Calculated properties

CrPt3Te8 (C2/m) | vdW-DF-cx | mean density of states in a window of roughly ±0.4 eV centred on EF 0.341 states/eV per atom | spin polarization near the Fermi level -0.20 % | maximum local spin moment 2.898 μB
Ni3Cu3Sn2 (Pmmm) | GGA-PBEsol | K0 163 GPa
Nb3Mo3SiGe (R3) | r2SCAN meta-GGA | K0 223 GPa
Mn3Cu3Se8 (R-3m), spins 120° order | HSE06 hybrid DFT | maximum local spin moment 3.497 μB
VTi3S4Te4 (P3m1) | HSE06 hybrid DFT | mean density of states in a window of roughly ±0.4 eV centred on EF 0.264 states/eV per atom | spin polarization near the Fermi level 5.18 % | maximum local spin moment 1.879 μB
YTaGe (P4/nmm) | optB88-vdW (remark: doubtful: the average over energy may be far from the value at the Fermi level itself, and can even change the other way) | mean density of states in a window of roughly ±0.2 eV centred on EF 0.986 states/eV per atom
Be2F3I (Cm), +1.5% uniaxial strain along [010] | HSE06+BSE | Eb^exc of the direct-exciton ground state 1.522 eV | optical gap (lowest bright exciton) 4.716 eV | refractive index at λ = 589 nm from the Bethe–Salpeter equation 1.653
Cu4In2Sn (R-3m) | r2SCAN meta-GGA | average volume per atom 18 Å³ per atom
ZrV2Se4Te2 (P3m1), spins ferromagnetic | HSE06 hybrid DFT | computed band gap 0.0 eV
barium chromate(V) (Ba3Cr2O8) (R-3m), +2.25% biaxial strain in the (10-10) plane | DFT-LDA | computed band gap 0.0 eV
In5BNAs5 (Cm) | GGA-PBEsol | heat of formation 0.0 eV/atom
Sr2Pd4As3 (I-4m2), +1% biaxial strain in the (001) plane, other dimensions held | GGA-PBEsol | mean density of states in a window of roughly ±0.2 eV centred on EF 0.440 states/eV per atom | E_strained − E_unstrained 2.382 meV atom⁻¹ | direction-averaged in-plane stress σip (positive for tension) 1.972 GPa